Computed values

optB86b-vdW predicts that an antiparallel-stacked bilayer of ZnBr2 in the CdI2 structure on GaSe, AbbA AcB configuration (site order bottom to top, uppercase = anion, coherently strained layers) (remark: not checked against measurements; sensitive to the choice of valence shells) has a stacking energy relative to AbbA BaC of 61.03 meV per unit cell and an interlayer spacing d (between the facing atomic planes) of 3.827 angstrom.